DFT results

tetragonal CoPt2Pd [#123] by DFT (PBEsol) -> B0 249 GPa
LiIrPb2O6 [R3] by r2SCAN meta-GGA -> B0 69 GPa
In2GaPAs2 [I-4m2] by DFT (PBEsol) -> B0 63 GPa
tetragonal RuRh2Al3 [#123] by PET-OMat-S (machine-learned potential) -> B0 191 GPa
hexagonal HfZr5O6 [#189] by DFT (PBEsol) -> B0 216 GPa
trigonal Ba3Ta2CrO9 [#164] by MACE-MPA-0 (machine-learned potential) -> B0 62 GPa
B2 VRu [#221], CsCl-type input structure by DFT-LDA -> B0 287 GPa
trigonal Ca2YSe3 [#164] by HISS -> B0 62 GPa
cubic TaNi5 [#216] by SevenNet-l3i5 (machine-learned potential) -> B0 200 GPa
orthorhombic Cd8SeTe7 [#25] by PET-OMat-S+D3(BJ) (machine-learned potential) -> B0 41 GPa
Ag2CdSnS2Se2 [P1] by PET-MAD-S 1.6 (machine-learned potential) -> B0 26 GPa
cubic Ca2Au6In [#225] by PET-MAD-S 1.6 (machine-learned potential) -> B0 80 GPa